Calculations on hexagonal CuF₃ (P6₃22, No. 182) with MACE-MPA-0 (machine-learned potential) yield a lowest zone-center optical phonon frequency (negative if imaginary) of 144.3 cm⁻¹.
With BLYP, we obtain for orthorhombic CoNiCuAl₃ (Amm2, No. 38) (remark: doubtful: it includes the strain energy of another functional's geometry) a heat of formation of -0.31 eV per atom.
Calculations on BaCu2SnS2Se2 (C2) with GGA-PBEsol (remark: without LO-TO splitting) yield a highest optical phonon frequency at Γ of 342 cm⁻¹.
Calculations on rhombohedral Li₄BaSb₂ (R3̄m, No. 166) with r²SCAN yield a calculated minimum direct band gap of 1.512 eV.
Calculations on monoclinic K₂GaBC₂ (C2/m, No. 12) with GGA-PBEsol yield a DOS within ~0.4 eV of E_F of 0.180 states/eV per atom, a highest Γ-point phonon frequency of the simulation cell of 958.0 cm⁻¹ and a mixing energy relative to KBC and KGaC in the P63/mmc structure of 104.6 meV atom⁻¹.
With r2SCAN+rVV10, we obtain for trigonal ordered In₀.₃₇₅Ga₀.₆₂₅Se₀.₆₂₅S₀.₃₇₅ (P3m1, No. 156) ((0001) biaxial strain, ε = +0.75%) a calculated E_gap of 1.07 eV.
Calculations on orthorhombic Mn₂GeSe₄ (Cmmm, No. 65) (keeping the Mn₂SnSe₄ lattice) with HISS yield a magnetic moment of 0.00 μ_B/atom.
Calculations on NaAgF2 (P21/m) with r2SCAN+D3(BJ) yield a lowest zone-center optical phonon frequency (negative if imaginary) of 66.03 cm⁻¹, an average high-frequency dielectric constant of 2.893 and a long-wavelength index of refraction (isotropic average) of 1.701.